Calculated properties

Sc2Pd3Ge2 in No. 12 was studied in DFT (r2SCAN), where its bulk elastic modulus equals 124 GPa.